Computed values

Formula & Symmetry & Theory & Result \\
\hline
trigonal Cs₃RbOs₂O₈ & P3̄m1 & r2SCAN & number of electrons in occupied 5p states per Cs atom 5.9; cesium 5p band centre (filled states only, valence band top at zero) -8.91 eV; number of electrons in occupied 4p states per Rb atom 5.9; rubidium 4p band centre (filled states only, valence band top at zero) -11.17 eV; number of electrons in occupied 5d states per Os atom 5.1; osmium 5d band centre (filled states only, valence band top at zero) -6.01 eV \\
monoclinic Ca₃Ga₄Ge₆ & C2/m & r2SCAN & number of electrons in occupied 4p states per Ge atom 3.1; band center ε_4p − E_F of occupied Ge states -3.24 eV \\
tetragonal Hf₈Pd₃In & P4/mmm & r2SCAN & number of electrons in occupied 5d states per Hf atom 3.0; band center ε_5d − E_F of occupied Hf states -1.90 eV; number of electrons in occupied 4d states per Pd atom 9.2; band center ε_4d − E_F of occupied Pd states -3.93 eV; number of electrons in occupied 5s states per In atom 1.1; band center ε_5s − E_F of occupied In states -6.39 eV \\
rhombohedral Ba₃Al₂(HPO₃)₆ & R3̄ & r2SCAN & number of electrons in occupied 3p states per P atom 1.5; phosphorus 3p band centre (filled states only, valence band top at zero) -5.09 eV; number of electrons in occupied 2p states per O atom 5.1; oxygen 2p band centre (filled states only, valence band top at zero) -2.41 eV \\
NASICON-type RbHf₂(PO₄)₃ & - & r2SCAN & number of electrons in occupied 2p states per O atom 5.0; oxygen 2p band centre (filled states only, valence band top at zero) -2.68 eV \\
Na2MnU2(C2O4)6·4H2O & P-1 & r2SCAN+U & number of electrons in occupied 1s states per H atom 0.4; hydrogen 1s band centre (filled states only, valence band top at zero) -8.17 eV; number of electrons in occupied 2p states per C atom 1.9; carbon 2p band centre (filled states only, valence band top at zero) -7.48 eV; number of electrons in occupied 2p states per O atom 4.7; oxygen 2p band centre (filled states only, valence band top at zero) -4.51 eV \\
tetragonal SrZn₂WN₄ & I4̄2m & r2SCAN & number of electrons in occupied 3d states per Zn atom 10; zinc 3d band centre (filled states only, valence band top at zero) -6.09 eV; number of electrons in occupied 5d states per W atom 3.6; tungsten 5d band centre (filled states only, valence band top at zero) -3.76 eV; number of electrons in occupied 2p states per N atom 4.5; nitrogen 2p band centre (filled states only, valence band top at zero) -2.56 eV \\
tetragonal YAgMgF₆ & P4₂nm & r2SCAN & number of electrons in occupied 4d states per Ag atom 9.9; silver 4d band centre (filled states only, valence band top at zero) -0.79 eV; number of electrons in occupied 4d states per Y atom 1.0; yttrium 4d band centre (filled states only, valence band top at zero) -4.64 eV; number of electrons in occupied 2p states per F atom 5.7; fluorine 2p band centre (filled states only, valence band top at zero) -4.04 eV \\
triclinic BaRh₂(P₂O₇)₂ & P1̄ & r2SCAN & number of electrons in occupied 5p states per Ba atom 6.0; barium 5p band centre (filled states only, valence band top at zero) -11.65 eV; number of electrons in occupied 4d states per Rh atom 7.2; rhodium 4d band centre (filled states only, valence band top at zero) -2.05 eV; number of electrons in occupied 3p states per P atom 1.1; phosphorus 3p band centre (filled states only, valence band top at zero) -6.81 eV \\
tetragonal Ba₅BiP₂ & I4/mcm & r2SCAN+rVV10 & number of electrons in occupied 5p states per Ba atom 6.0; band center ε_5p − E_F of occupied Ba states -14.40 eV; number of electrons in occupied 6s states per Bi atom 1.8; band center ε_6s − E_F of occupied Bi states -10.43 eV; number of electrons in occupied 6p states per Bi atom 4.9; band center ε_6p − E_F of occupied Bi states -1.92 eV \\
orthorhombic LaSc₄S₆ & Cmcm & r2SCAN & number of electrons in occupied 5d states per La atom 1.8; number of electrons in occupied 4f states per La atom 0.2; band center ε_4f − E_F of occupied La states -3.10 eV; number of electrons in occupied 3d states per Sc atom 1.9; number of electrons in occupied 3p states per S atom 4.7; band center ε_3p − E_F of occupied S states -4.82 eV \\
tetragonal calcium carbide & I4/mmm & r2SCAN & number of electrons in occupied 2p states per C atom 3.3; carbon 2p band centre (filled states only, valence band top at zero) -2.13 eV \\